First-principles data

anisotropic Eliashberg theory in PBEsol predicts that cubic La6YCd (space group Fm-3m) has an anisotropic Eliashberg Tc of 5.4 K.
r2SCAN+rVV10 predicts that the (001) surface of Cd3Zn5Br16 (space group P2/m) has an IP of 7.38 eV.
RPBE gives a (0001) slab of rhombohedral Co3Ni2 (space group R-3m) (slab: large) an E_ads(N) from RPBE of 0.36 eV.
DFT (r2SCAN) gives the (210) surface of CoGe2 (space group Cmce) (no spin) a surface energy γ of 1.21 J m⁻².
Boltzmann equation in PET-MAD, on a structure that the potential relaxed and DFT didn't gives ZnBe2Se3 (space group P-4m2) (temperature: 300, grain: 20) an average lattice thermal conductivity at room temperature for a grain size of 20 nm (BTE, machine-learning potential) of 4.99 W m⁻¹ K⁻¹.
r2SCAN+rVV10 predicts that trigonal CuSiPS (space group P3m1) has a ρ of 3.66 g/cm3 and an E_coh of 4.30 eV/atom.
DFT (r2SCAN) predicts that a (111) slab of tetragonal MgPtTeO6 (space group P4_2nm) (remark: may be polar) has a surface energy γ of 1.70 J m⁻².
hybrid DFT (HSE06) gives hexagonal CaAs2O6 (space group P6_3/mcm) a calculated band gap Eg of 5.65 eV.
r2SCAN+U predicts that NaFe2Rh3O8 (space group P4332) (temperature: 300, grain: 50) (remark: without scattering by spins) has a maximum directional κL at room temperature from the r2SCAN+U phonon Boltzmann transport equation of 29.54 W m⁻¹ K⁻¹, a κl,avg (300 K, isotopically pure, BTE, r²SCAN+U) of 29.59 W m⁻¹ K⁻¹, a κph,a (300 K, r2SCAN+U BTE) of 29.54 W m⁻¹ K⁻¹, a κ_lat,b (300 K, BTE, r²SCAN+U) of 29.54 W m⁻¹ K⁻¹ and a c-axis lattice thermal conductivity at room temperature from the Boltzmann transport equation with r2SCAN+U of 29.54 W m⁻¹ K⁻¹.
r2SCAN+D4 gives monoclinic BNH (space group Cm) a heat of formation of -0.84 eV/atom.
DFT (r2SCAN) predicts that monoclinic Cu2MgGeO4 (space group C2/m) has a magnetic moment per atom of 0.00 μB per atom.
hybrid DFT (HSE06) gives ZnMnS2 (space group Pmc21) a phonon mean-free-path at a normalised accumulated thermal conductivity of 0.5 at room temperature (Peierls–Boltzmann equation, HSE06) of 259.8 nm and a proportion of heat-carrying phonon scattering due to 4-phonon interactions at room temperature (Peierls-Boltzmann equation, HSE06 hybrid functional) of 20.0 %.